D1a MoNi4, (001) biaxial strain, ε = +1.5% by DFT-PBEsol (remark: without LO-TO splitting) => highest-frequency Γ mode without LO–TO splitting 259 1/cm
MgSc2SnN4 (space group I-42m) by HSE12s => elastic modulus C13 126.9 GPa, elastic modulus C33 185.8 GPa, elastic modulus C44 83.62 GPa, Poisson's ratio ν_H in the Hill approximation 0.330, polycrystalline P-wave velocity 7.186 km/s, S-wave velocity of the polycrystalline material 3.618 km/s
Sc3GaO (space group Pm-3m) by HISS => calculated energy band gap 0.00 eV
indium vanadate-III by PET-OMat-S (machine-learned potential) => lowest optical-branch frequency at the BZ center (negative for an imaginary mode) 100.1 1/cm
Ga2AlP2As (space group P-3m1) by HSE03 => calculated energy band gap 0.00 eV
Ti3S2Se2Te2 (space group P3m1) by rVV10 => lowest optical-branch frequency at the BZ center (negative for an imaginary mode) 21.11 1/cm
Ba2Zn3S5 (space group Cmmm) by MACE-MPA-0 (machine-learned potential) => lowest optical-branch frequency at the BZ center (negative for an imaginary mode) -29.69 1/cm
Fe2Pt3 (space group I4/mmm) by DFT-PBEsol => magnetic moment 1.36 μB/atom
PbCdSnS3 (space group P3m1) by DFT (LDA) => average volume per atom 22.2 Å³/atom
FeCo2Al4 (space group I4/mmm) by MACE-MPA-0 (machine-learned potential) (remark: without LO-TO splitting) => highest-frequency Γ mode without LO–TO splitting 385 1/cm
AlBP2 (space group P3m1), pressure: 1.5 GPa by DFT-PBEsol => calculated energy band gap 0.23 eV
MnFe2 (space group Cmcm), (100) biaxial strain, ε = +1.2% by mBEEF => mean density of states in a window of roughly ±0.2 eV centred on E_F 1.190 states/eV per atom
Ba2ZnAl (space group R3m) by DFT-PBEsol (remark: doubtful) => Drude ħω_p (c-axis component) 1.907 eV, product of resistivity and electron mean free path along the c direction 32.28 10⁻¹⁶ Ω m²
CsSnF2Br (space group Cm), +1.5% uniaxial strain along [010], other dimensions held by DFT-HSE06 => calculated minimum direct energy gap 3.846 eV
CV2 (space group P-3m1), [0001], [1-100] shear strain component = +1.8% by DFT-r2SCAN => ⟨d_NN⟩ 2.017 angstrom, min. C–1NN distance 2.017 angstrom, first-shell C bond distance (max.) 2.018 angstrom
MnIrTe (space group F-43m) by DFT-r2SCAN => lowest optical-branch frequency at the BZ center (negative for an imaginary mode) 159.5 1/cm
Ni2CuGa (space group P4/mmm), on the lattice of Pt2CuGa by PET-OMat-S (machine-learned potential) (remark: without LO-TO splitting) => highest-frequency Γ mode without LO–TO splitting 155 1/cm
BeZnS2 (space group P-4m2) by PET-OMat-S (machine-learned potential) => elastic modulus C44 58.33 GPa, Poisson's ratio ν_H in the Hill approximation 0.261, polycrystalline P-wave velocity 6.480 km/s, S-wave velocity of the polycrystalline material 3.687 km/s, elastic Debye temperature θ_D 472.7 K
LaAuGa6 (space group P4/mmm), pressure: 15 GPa by TM => mean density of states in a window of roughly ±0.2 eV centred on E_F 0.239 states/eV per atom
SrAuAg (space group P-6m2) by DFT-PBEsol => calculated energy band gap 0.00 eV
trigonal BaSi2 (space group P-3m1), +1.2% uniaxial strain along [0001] by DFT-PBEsol => lowest optical-branch frequency at the BZ center (negative for an imaginary mode) 141.1 1/cm
BaSrCa2P2O (space group I4mm), -0.5% [001] uniaxial strain by HISS (remark: without LO-TO splitting) => highest-frequency Γ mode without LO–TO splitting 396 1/cm
Sn5S2Se2Te (space group R3m) by DFT-r2SCAN (remark: without LO-TO splitting) => highest-frequency Γ mode without LO–TO splitting 219 1/cm
rock-salt zirconium carbide (space group Fm-3m), (110) biaxial strain, ε = -3% by WC => mean density of states in a window of roughly ±0.2 eV centred on E_F 0.149 states/eV per atom